Calculated properties

Task: estimate the LAK on r2SCAN geometries result for an O atom (bonded to 2 In and 2 Zn; 3.69 Å from the defect) at interstitial H (charge -1; as H on metal; nearest metals Zn at 1.6 Å, Zn at 1.7 Å, Zn at 2.9 Å, Zn at 3.1 Å and Zn at 3.2 Å) in amorphous In-Ga-Zn-O (In:Ga:Zn = 1:3:6) (remark: such values missed their lab check; a learned potential made the glass; usually not the lowest form at this charge; includes a lasting rearrangement of the glass).
Answer: oxygen-17 quadrupolar coupling C_Q -1.84 MHz

Task: estimate the harmonic transition-state theory on rev-vdW-DF2 result for the reaction Mo((CH3)3CN)2(N(CH3)2)2* → Mo((CH3)3CN)2(N(CH3)2)* + N(CH3)2* on Si-terminated tetragonal MoSi2(112) precovered with 4.8 CH3 per nm² (1.65 nm² cell) (remark: this method missed its lab check on clean surfaces' barriers; the surface itself rearranges; the layer rearranges into a higher form than its reference, and a lower one may exist; may be too fast, as any rise to the separated fragments isn't counted).
Answer: lg(k_fwd/s⁻¹) at 200 °C -12.7, lg(k_fwd/s⁻¹) at 300 °C -9.2, lg(k_fwd/s⁻¹) at 400 °C -6.7 and log10 of the reactive sticking probability at 300 °C, assuming no blocking by the layer -23.4

Task: estimate the DFT-LDA result for HfSSe on GaSe with the S plane at the interface (S-Hf-Se upward), AbbA BaC stacking (sites lettered from the bottom, anions in capitals, strained to a common lattice) (remark: not checked against measurements).
Answer: absolute VBM position (referenced to the vacuum above) -5.958 eV and conduction band edge E_c relative to the vacuum level on the upper side -5.313 eV

Task: estimate the PBE0-D4//rev-vdW-DF2 result for solid Cr(C10H12O2)(CO)3 (C10H12O2 has SMILES CC1(c2ccccc2)OCCO1) (molecular crystal, space group P-1, 2 formula units per primitive cell) (remark: the same calculation in rev-vdW-DF2 missed its lab check on differences between like compounds).
Answer: static sublimation energy without vibrational contributions 111.1 kJ/mol, Δ_subH at 298 K 104.8 kJ/mol and change in D4 dispersion energy on sublimation (static, gas minus crystal) 104.7 kJ/mol

Task: estimate the r2SCAN+rVV10 result for a gain peak (mostly the O-H stretch of OH bonded to Hf and Ru) in the infrared difference spectrum (after less before, reacting groups only, field normal to the surface, 20 cm-1 line width) of the step O-H* + Ru(EtCp)(dmpd) → O-Ru(EtCp)* + Hdmpd (dmpd = 2,4-dimethylpentadienyl) on hydroxylated monoclinic HfO2(-111), with 2.3 terminal OH and 2.3 bridging OH per nm² (1.3 nm² cell) (remark: not checked against measurements; the product may have lower forms).
Answer: IR intensity gain per cell, expressed as a single line of equal peak height 2.4 km/mol

Task: estimate the r2SCAN meta-GGA result for an O atom (bonded to 2 In and 2 Zn at 1.97 to 2.27 Å) in amorphous In-Ga-Zn oxide (In:Ga:Zn = 5:1:3) (defect-free, quenched sample 6) (remark: such values missed their lab check; a learned potential made the glass).
Answer: oxygen-17 quadrupolar coupling C_Q 2.36 MHz and asymmetry parameter of the nuclear quadrupole interaction 0.43

Q: What does r2SCAN+rVV10 give for the band of the In-O stretch of OH bonded to In (one mode per cell) at the reacting site after the step In-O-H* + HfCl4 → In-O-HfCl3* + HCl (earlier: InMe3 binds at O-H and loses Me as CH4, then H2O replaces the grafted group's Me with OH, releasing CH4 (twice)) on low-cristobalite SiO2(101) (single-silanol coverage: 4.9 nm⁻²) (1.6 nm² cell) (remark: not checked against measurements; the product may have lower forms)?
A: The IR band intensity per simulation cell (electric field along the surface normal) is 0.8 km/mol.

Task: estimate the r2SCAN+rVV10 result for the reaction SiH2(g) → SiH2* (addition to dangling bonds; one Si atom bonds to the bare site) at a bare C atom on otherwise H-covered diamond(110) (a neighbouring C bears H, 1.07 nm² cell) (remark: a structure isn't fully relaxed).
Answer: zero-point correction to ΔE_rxn, from the separated reactants to the product 0.16 eV

Task: estimate the ωB97M-V with measured sublimation enthalpies and rev-vdW-DF2's formation energy of the solid result for the reaction Sc(N(CH3)2)3(g) + SiH3N(CH3)2(g) → ScSi(s) + 4 CH3NCH2(g) + 7/2 H2(g) (remark: this method missed its lab check).
Answer: ΔH(298 K) of reaction 3.49 eV

Q: What does LAK on r2SCAN geometries give for wurtzite CdS (P63mc) with I on 6.25% of the S sites (1.2×10²¹ cm⁻³) (periodic array of neutral dopants, at the undoped r2SCAN+rVV10 lattice, no spin-orbit coupling) (remark: not checked against measurements)?
A: The height of the Fermi level above the conduction band bottom in the undoped crystal with the same free-electron density and a uniform neutralising background is 1.286 eV.

Task: estimate the r2SCAN on r2SCAN+rVV10 geometries result for an I atom (bonded to Si, and to Ru of the surface; one of 3 alike) of intact adsorbed SiI4 on Ru(0001), with a quarter layer of O in hcp hollows (2×2) (coverage 0.99 per nm²) (remark: at best metastable, as a reacted form is lower).
Answer: ground-state q_Bader(I) -0.27 e, Bader charge of I with the core hole (hole charge included) 0.08 e and adsorbate Bader electron gain in the core-hole state (overstates charge transfer) 0.80

Q: What does r2SCAN meta-GGA give for an ordered alloy with Ca substituting for 1 of 16 Cu atoms in copper (Cu) (space group #225) (neutral Cu15Ca cell of symmetry Im-3m, in tension along [110], other stresses relaxed)?
A: The lateral strain in the [001] direction at 7.5% elongation is -7.4 % and the lateral strain in the [001] direction at 10% elongation is -10.6 %.

Task: estimate the TASK result for interstitial C near the interface of amorphous SiO2 on amorphous InGaZnO4 (1.4 Å into the amorphous InGaZnO4 from interface 2, bonded to 1 Ga + 2 O at charge +2, bonded to 2 O + 1 Zn at charge 0) (remark: one site in one model; a metastable level in HSE06; the glass itself may hold the carrier; includes a wider rearrangement of the stack; the defect moves or rebonds away from this site; not converged with the cell's size; the same calculation in HSE06 missed its lab check).
Answer: +1/0 trap level above the valence band edge of amorphous InGaZnO4 0.58 eV

Q: What does HSE06 on r2SCAN geometries give for a Zn atom (bonded to 4 O; 2.92 Å from the defect) at an O vacancy with one H 2.1 Å away (charge -1; as H on metal; the missing O was bonded to 1 Ga and 2 Zn; the metals nearest to the vacant site are Zn at 1.4 Å, Ga at 1.6 Å, Zn at 2.8 Å, Zn at 3.4 Å and Zn at 3.6 Å) in amorphous InGaZnO4 (remark: such values missed their lab check; a learned potential made the glass; metals trap two of the electrons, and in HSE06 such forms are almost never as stable as charge +1; the sign means little, as η is near 1)?
A: The ⁶⁷Zn quadrupole coupling C_Q (eQV_zz/h) is 24.7 MHz.

Q: What does r2SCAN meta-GGA give for an O atom (bonded to 3 In; 3.51 Å from the defect) at an O vacancy (charge 0; the missing O was bonded to 4 In; nearest metals In at 1.7 Å, In at 2.2 Å, In at 2.3 Å, In at 2.6 Å and In at 3.8 Å) in amorphous In2O3 (remark: not checked against measurements; a learned potential made the glass; it may ionize in a larger cell; includes a lasting rearrangement of the glass; with the core hole its sign may differ)?
A: The initial-state O 1s core-level binding energy shift relative to the O average in the defect-free film is -0.14 eV and the O 1s binding energy shift without final-state effects, relative to the same atom in the absence of the defect is -0.04 eV.

Task: estimate the r2SCAN+rVV10 result for Rh(111) slab, initially bare, with Br surface coverage of 4.0 atoms per square nanometre (0.75 nm² cell) (remark: r2SCAN+rVV10's magnetism here may be an artefact).
Answer: mean net atomic charge (Bader) before modification, surface Rh that gains 1 added Br neighbors -0.05 e, mean Bader charge of surface Rh bonded to 1 added Br, after modification 0.06 e, mean Rh–Rh back-bond length before modification, for back bonds that stay intact, surface Rh bonded to 1 of the added Br 2.668 Å and mean bond distance from surface Rh carrying 1 added Br to its back-bonded Rh neighbors, intact bonds, after modification 2.672 Å

Q: What does RPBE give for a lone Pt adatom at a square-microfaceted A step on Co(0001)?
A: The total-energy difference, adatom at the base of the step minus adatom on the terrace is -0.905 eV.

Q: What does optB88-vdW on rev-vdW-DF2 geometries give for an ordered monolayer of the carboxylic acid C12H25NO2 (R-COOH → RCOO* + H*, R = 11-aminoundecyl, H* on a surface anion) on pristine α-Al2O3(0001) (2.56 molecules per nm², 1 per cell) (remark: not checked against measurements)?
A: The SAM formation energy per molecule vs the unfunctionalized surface and gas-phase precursor (negative if exothermic) is -3.51 eV.

Q: What does r2SCAN molecular dynamics give for the recoil ejection of TiCl from the surface of TiN(100) after 1.4 per nm² N-to-3 Cl replacements on the bare surface (kick along the outward normal to the group TiCl as a whole with ligands that it shared with its neighbours, which has 4 Ti-N and 3 Cl-Ti bonds to the surface and whose Ti lies 2.53 Å below the highest atom, 0.71 nm² cell at 0 K, one trajectory after a recoil of 9.946 eV)?
A: The potential energy gained by the system at time 12.54 fs is 1.35 eV, the potential energy gained by the system at time 22.66 fs is 2.38 eV, the potential energy gained by the system at time 36.06 fs is 3.56 eV, the potential energy gained by the system at time 51.05 fs is 4.51 eV, the potential energy gained by the system at time 66.98 fs is 4.59 eV and the potential energy gained by the system at time 83.24 fs is 4.71 eV.

Q: What does r2SCAN meta-GGA give for a substrate-free layer, 0.75 nm thick, parallel to the (100) plane of OsAl (space group #221) (5 atomic layers, both faces Al-terminated) (remark: not checked against measurements)?
A: The excess energy with respect to bulk at 0 K with metallic aluminum as the reference for surplus atoms is 0.197 eV per atom and the surface energy per nominal area at 0 K (excess atoms referenced to Al metal) is 0.88 J m-2.

Q: What does PW6B95-D3(BJ) on a saddle from the learned potential OrbMol-v2 give for Ta(CH3)3Cl2 + Si2H6 → Ta(SiH3)(CH3)2Cl2 + SiH3CH3 (silylation, gas phase) (remark: not checked against measurements; DFT didn't confirm this saddle)?
A: The relative electronic energy ΔE of the singlet TS (separated reactants as zero) is 109.7 kJ/mol.

Task: estimate the r2SCAN meta-GGA result for an In atom (bonded to 5 O and 1 H; to 5 O without the defect; 2.02 Å from the defect) at interstitial H (charge -1; as H on metal; nearest metals In at 1.9 Å, In at 2.0 Å, In at 2.7 Å, In at 2.9 Å and In at 3.5 Å) in amorphous In-Ga-Zn-O (In:Ga:Zn = 4:1:1) (remark: such values missed their lab check, which had only other elements; a learned potential made the glass; usually not the lowest form at this charge).
Answer: C_Q (e²qQ/h) of ¹¹⁵In -139 MHz and asymmetry parameter of the nuclear quadrupole interaction 0.27

Q: What does LAK on r2SCAN geometries give for an O atom (bonded to 1 Ga and 2 Zn; 3.57 Å from the defect) at an O vacancy holding one H (charge -1; as H on metal; the missing O was bonded to 1 In, 1 Ga and 1 Zn; nearest metals Zn at 2.2 Å, Ga at 2.2 Å, In at 2.5 Å, Ga at 2.8 Å and Zn at 3.1 Å) in amorphous In-Ga-Zn-O (In:Ga:Zn = 1:4:1) (remark: such values missed their lab check; a learned potential made the glass; it may ionize in a larger cell; metals trap two of the electrons, and in HSE06 such forms are almost never as stable as charge +1; the sign means little, as η is near 1)?
A: The oxygen-17 quadrupolar coupling C_Q is -3.35 MHz.

Task: estimate the LAK result for LuCu2 (space group #74) (remark: not checked against measurements).
Answer: areal ballistic conductance for transport normal to the (001) plane 0.557 ×10¹⁵ S/m², areal ballistic conductance for transport normal to the (100) plane 0.800 ×10¹⁵ S/m², areal ballistic conductance for transport normal to the (010) plane 0.562 ×10¹⁵ S/m², areal ballistic conductance for transport normal to the (110) plane 0.792 ×10¹⁵ S/m², areal ballistic conductance for transport normal to the (101) plane 0.745 ×10¹⁵ S/m² and areal ballistic conductance for transport normal to the (011) plane 0.563 ×10¹⁵ S/m²